Relaxed structures from a DFT study of Al on Zr's site next to Si on Zr's site in ZrO2 (P21/c)

They can include metastable forms, forms that only their symmetry keeps from distorting, and reference structures, such as a clean host or a free molecule. Many lattices were held, and may come from another functional. Learned potentials proposed many of the starting structures, and made any amorphous part.

A supercell with the defect (1 Al, 48 O, 1 Si and 22 Zr atoms, charge -1), relaxed in r2SCAN:
72
Lattice="-6.0151 5.2249 5.2704 -6.0151 -5.2249 5.2704 3.43 0 10.5114" pbc="T T T"
O -3.42 0.995 3.348
Al -1.866 -0.024 3.464
Zr -4.634 -2.781 4.107
Zr -4.67 2.366 4.141
O -2.929 -1.406 4.374
O -1.091 0.906 4.995
O -5.757 -1.261 5.401
O -5.78 3.955 5.477
O -0.925 -1.716 5.834
Si -2.57 -1.904 5.91
O -3.586 -3.218 5.956
O -3.906 1.686 6.019
Zr -2.229 2.814 6.388
Zr -0.069 0.063 6.789
Zr -5.126 0.253 6.783
O -3.248 -0.866 7.002
O -1.513 1.342 7.722
O -6.757 -3.9 7.758
O -6.667 1.383 7.75
O -6.203 -1.36 8.015
O -6.312 4.012 8.182
O -0.938 -1.149 8.326
O -4.311 -4.272 8.607
O -4.33 0.928 8.631
O 0.878 0.951 8.633
O -9.451 0.945 8.68
Zr -7.773 -0.279 9.005
Zr -2.644 -0.265 9.046
Zr 2.518 -0.218 9.009
Zr -5.615 -2.939 9.455
Zr -5.607 2.374 9.468
O -3.887 -1.739 9.734
O -9.011 -1.699 9.757
O -3.917 3.579 9.776
O -6.957 1.028 10.319
O -1.945 1.267 10.365
O -6.669 -1.453 10.679
O -1.581 -1.299 10.744
O 0.411 1.693 11.245
O -4.834 -3.614 11.295
O -4.718 1.657 11.287
Zr -3.157 -2.419 11.646
Zr -3.086 2.847 11.608
Zr -0.835 0.234 12.029
Zr -11.137 0.21 12.125
Zr -6.024 0.254 12.075
O -9.433 -0.905 12.369
O -4.317 -0.932 12.393
O 0.897 -0.825 12.367
O -4.297 4.272 12.411
O -2.379 1.351 13.01
O -2.387 -3.868 13.059
O -7.471 1.264 13.181
O -7.101 -1.361 13.292
O -1.928 -1.318 13.295
O -1.928 3.907 13.297
O -5.118 0.986 13.926
Zr -8.609 -0.177 14.271
Zr -3.5 -0.197 14.256
Zr -6.383 -2.856 14.644
Zr -6.435 2.404 14.686
O -4.678 -1.7 14.991
O -4.67 3.536 15.04
O -2.643 -3.933 15.703
O -8.009 1.265 15.729
O -2.812 1.273 15.663
O -7.51 -1.27 15.911
O -5.647 1.73 16.591
Zr -3.919 -2.379 16.874
Zr -3.954 2.89 16.939
Zr -6.846 0.235 17.318
O -5.132 -0.909 17.599

A supercell with the defect (1 Al, 48 O, 1 Si and 22 Zr atoms, charge -1), relaxed in HSE06:
72
Lattice="-6.0151 5.2249 5.2704 -6.0151 -5.2249 5.2704 3.43 0 10.5114" pbc="T T T"
O -3.418 1.021 3.331
Al -1.877 -0.01 3.469
Zr -4.63 -2.785 4.122
Zr -4.672 2.371 4.14
O -2.942 -1.37 4.376
O -1.07 0.905 4.99
O -5.772 -1.262 5.412
O -5.803 3.944 5.476
O -0.93 -1.703 5.828
O -3.563 -3.192 5.931
Si -2.571 -1.875 5.901
O -3.906 1.684 6.008
Zr -2.243 2.823 6.397
Zr -0.064 0.069 6.793
Zr -5.125 0.26 6.78
O -3.253 -0.855 7.007
O -1.502 1.344 7.716
O -6.656 1.387 7.741
O -6.752 -3.892 7.761
O -6.219 -1.355 8.024
O -6.306 4.006 8.166
O -0.949 -1.154 8.328
O -4.313 -4.267 8.599
O -4.322 0.932 8.62
O 0.879 0.957 8.625
O -9.442 0.963 8.665
Zr -7.78 -0.284 9.01
Zr -2.639 -0.265 9.045
Zr 2.51 -0.219 9.007
Zr -5.608 -2.938 9.462
Zr -5.595 2.358 9.467
O -3.887 -1.73 9.746
O -9.028 -1.678 9.78
O -3.923 3.581 9.79
O -6.926 1.009 10.31
O -1.933 1.267 10.358
O -6.685 -1.467 10.687
O -1.588 -1.293 10.75
O 0.419 1.683 11.23
O -4.823 -3.618 11.286
O -4.713 1.649 11.276
Zr -3.152 -2.419 11.644
Zr -3.093 2.85 11.608
Zr -0.83 0.24 12.028
Zr -6.014 0.249 12.082
Zr -11.178 0.17 12.157
O -9.449 -0.914 12.392
O -4.322 -0.947 12.407
O 0.896 -0.829 12.371
O -4.303 4.265 12.424
O -2.369 1.351 13.002
O -2.38 -3.871 13.062
O -7.452 1.241 13.196
O -7.117 -1.365 13.301
O -1.935 -1.321 13.304
O -1.942 3.91 13.304
O -5.103 0.995 13.909
Zr -8.615 -0.175 14.273
Zr -3.501 -0.202 14.252
Zr -6.378 -2.857 14.645
Zr -6.43 2.397 14.684
O -4.686 -1.688 15.007
O -4.682 3.543 15.048
O -2.628 -3.945 15.714
O -8.001 1.269 15.73
O -2.8 1.268 15.651
O -7.526 -1.266 15.921
O -5.643 1.713 16.572
Zr -3.924 -2.374 16.877
Zr -3.968 2.885 16.931
Zr -6.847 0.236 17.328
O -5.145 -0.924 17.62

A supercell with the defect (1 Al, 48 O, 1 Si and 22 Zr atoms, charge -1), relaxed in PBEsol:
72
Lattice="-6.0151 5.2249 5.2704 -6.0151 -5.2249 5.2704 3.43 0 10.5114" pbc="T T T"
O -3.425 0.995 3.349
Al -1.862 -0.031 3.465
Zr -4.647 -2.79 4.105
Zr -4.672 2.361 4.143
O -2.946 -1.419 4.37
O -1.081 0.915 5.001
O -5.764 -1.259 5.4
O -5.779 3.96 5.475
O -0.92 -1.703 5.829
Si -2.575 -1.914 5.915
O -3.608 -3.233 5.959
O -3.903 1.687 6.02
Zr -2.227 2.822 6.389
Zr -0.067 0.073 6.794
Zr -5.13 0.257 6.783
O -3.259 -0.868 7.015
O -1.512 1.342 7.726
O -6.663 1.385 7.749
O -6.745 -3.893 7.757
O -6.208 -1.358 8.016
O -6.306 4.008 8.172
O -0.935 -1.156 8.325
O -4.307 -4.276 8.615
O -4.328 0.923 8.632
O 0.876 0.943 8.639
O -9.452 0.944 8.678
Zr -7.774 -0.284 9.004
Zr -2.637 -0.271 9.046
Zr 2.523 -0.226 9.011
Zr -5.612 -2.94 9.458
Zr -5.599 2.364 9.465
O -3.884 -1.741 9.739
O -9.011 -1.701 9.761
O -3.911 3.573 9.775
O -6.955 1.031 10.319
O -1.943 1.266 10.366
O -6.669 -1.445 10.678
O -1.58 -1.294 10.742
O 0.41 1.698 11.248
O -4.833 -3.605 11.301
O -4.719 1.661 11.288
Zr -3.153 -2.409 11.647
Zr -3.084 2.855 11.609
Zr -0.841 0.243 12.027
Zr -11.135 0.218 12.127
Zr -6.023 0.257 12.074
O -9.433 -0.904 12.375
O -4.319 -0.928 12.394
O 0.892 -0.827 12.359
O -4.295 4.279 12.411
O -2.379 1.353 13.01
O -2.388 -3.868 13.058
O -7.467 1.258 13.186
O -7.1 -1.365 13.291
O -1.935 -1.32 13.29
O -1.929 3.905 13.296
O -5.114 0.986 13.923
Zr -8.602 -0.184 14.274
Zr -3.5 -0.203 14.255
Zr -6.384 -2.864 14.645
Zr -6.433 2.395 14.689
O -4.681 -1.702 14.991
O -4.666 3.528 15.037
O -2.649 -3.935 15.701
O -8.004 1.267 15.73
O -2.808 1.272 15.663
O -7.511 -1.267 15.912
O -5.641 1.729 16.589
Zr -3.919 -2.371 16.874
Zr -3.947 2.896 16.937
Zr -6.849 0.243 17.319
O -5.135 -0.907 17.602

A supercell with the defect (1 Al, 48 O, 1 Si and 22 Zr atoms, charge -1), relaxed in RPBE:
72
Lattice="-6.0151 5.2249 5.2704 -6.0151 -5.2249 5.2704 3.43 0 10.5114" pbc="T T T"
O -3.426 0.978 3.365
Al -1.855 -0.04 3.466
Zr -4.642 -2.786 4.097
Zr -4.671 2.361 4.14
O -2.927 -1.448 4.37
O -1.101 0.912 5.002
O -5.745 -1.261 5.397
O -5.762 3.963 5.48
O -0.912 -1.717 5.835
Si -2.567 -1.942 5.922
O -3.61 -3.256 5.981
O -3.904 1.689 6.03
Zr -2.219 2.815 6.381
Zr -0.072 0.065 6.787
Zr -5.125 0.251 6.783
O -3.252 -0.883 7.007
O -1.522 1.344 7.725
O -6.752 -3.898 7.754
O -6.674 1.381 7.754
O -6.19 -1.361 8.013
O -6.309 4.01 8.195
O -0.932 -1.15 8.324
O -4.304 -4.271 8.615
O -4.332 0.925 8.64
O 0.878 0.946 8.644
O -9.458 0.933 8.693
Zr -7.766 -0.279 9.003
Zr -2.645 -0.268 9.048
Zr 2.524 -0.222 9.01
Zr -5.617 -2.942 9.452
Zr -5.612 2.377 9.465
O -8.998 -1.714 9.738
O -3.886 -1.744 9.726
O -3.913 3.579 9.761
O -6.989 1.048 10.329
O -1.954 1.268 10.366
O -6.655 -1.438 10.674
O -1.575 -1.299 10.743
O -4.84 -3.61 11.303
O -4.72 1.66 11.293
O 0.405 1.703 11.259
Zr -3.162 -2.413 11.647
Zr -3.082 2.852 11.606
Zr -0.839 0.238 12.027
Zr -11.108 0.241 12.105
Zr -6.033 0.266 12.073
O -9.421 -0.898 12.352
O -4.317 -0.922 12.382
O 0.896 -0.824 12.353
O -4.293 4.281 12.398
O -2.389 1.353 13.013
O -2.395 -3.867 13.055
O -7.49 1.289 13.165
O -7.087 -1.356 13.287
O -1.924 -1.317 13.289
O -1.917 3.905 13.293
O -5.13 0.978 13.939
Zr -8.603 -0.181 14.27
Zr -3.5 -0.199 14.257
Zr -6.384 -2.859 14.643
Zr -6.439 2.404 14.687
O -4.673 -1.708 14.978
O -4.659 3.526 15.028
O -2.659 -3.929 15.694
O -8.014 1.263 15.726
O -2.821 1.274 15.668
O -7.498 -1.27 15.907
O -5.649 1.743 16.605
Zr -3.916 -2.375 16.873
Zr -3.943 2.895 16.941
Zr -6.844 0.24 17.315
O -5.121 -0.894 17.582
